HSE06 with spin–orbit coupling gives positive charge carriers (holes) in Cd7 Te8 Zn1 (F-43m, no. 216) a highest power factor over relaxation time (300 K) of 5.9 ×10¹⁰ W/(m K² s), a highest power factor over relaxation time (600 K) of 16 ×10¹⁰ W/(m K² s) and a highest power factor over relaxation time (900 K) of 29 ×10¹⁰ W/(m K² s). r2SCAN with spin–orbit coupling predicts that n-type conduction in cubic Na<sub>3</sub>SbS<sub>4</sub> has a Seebeck coefficient at 900 K (doping 1e+18 per cm³) of -714 μV/K, a Seebeck coefficient at 900 K (doping 1e+19 per cm³) of -516 μV/K, a Seebeck coefficient at 900 K (doping 1e+20 per cm³) of -321 μV/K and a Seebeck coefficient at 900 K (doping 1e+21 per cm³) of -142 μV/K. r²SCAN gives C1 Ca1 O3 (P-1, no. 2) an electron Frohlich coupling of 5.04, an electron polaron binding of 316 meV, an electron polaron mass of 6.8 m_e, a hole Frohlich coupling of 8.12 and a mean longitudinal polar phonon of 58 meV. r2SCAN with spin–orbit coupling gives n-type conduction in Cd1 Mg1 O2 (Cm, no. 8) a highest power factor over relaxation time (300 K) of 2.1 ×10¹⁰ W/(m K² s), a highest power factor over relaxation time (600 K) of 5.8 ×10¹⁰ W/(m K² s) and a highest power factor over relaxation time (900 K) of 11 ×10¹⁰ W/(m K² s). r2SCAN+U predicts that Cr1 Ga1 O3 (C2/c, no. 15) (600 K) has a frequency below which heat is carried (50%) of 75 cm-1 and a frequency below which heat is carried (90%) of 203 cm-1. r²SCAN predicts that rock-salt MgS (Fm-3m, no. 225) has a rms displacement along one axis (Mg, 0 K) of 5.9 pm, a rms displacement along one axis (Mg, 300 K) of 9.7 pm, a rms displacement along one axis (S, 0 K) of 5.1 pm and a rms displacement along one axis (S, 300 K) of 8.4 pm. r²SCAN predicts that B2 Ga2 K2 O7 (P321, no. 150) has an electron Frohlich coupling of 3.63, an electron polaron binding of 164 meV, an electron polaron mass of 1.2 m_e, a hole Frohlich coupling of 11.3 and a mean longitudinal polar phonon of 43 meV. r2SCAN with spin–orbit coupling predicts that positive charge carriers (holes) in In1 Sb1 Se4 (P2/m, no. 10) (remark: The undoped crystal's own electrons and holes change the coefficient by 10 μV/K or more up to 10²⁰ per cm³ at 300 K, up to 10²¹ at 600 K and up to 10²¹ at 900 K, and the second set's often at heavier doping and lower temperature too. Those values, of which some even have their sign reversed, hang on the overlap, and on giving electrons and holes the same relaxation time. r2SCAN can close a real gap. HSE06 gives these bands a gap of 0.11 eV) has a Seebeck coefficient at 600 K (doping 1e+18 per cm³) of 6 μV/K, a Seebeck coefficient at 600 K (doping 1e+19 per cm³) of 7 μV/K, a Seebeck coefficient at 600 K (doping 1e+20 per cm³) of 21 μV/K and a Seebeck coefficient at 600 K (doping 1e+21 per cm³) of 73 μV/K.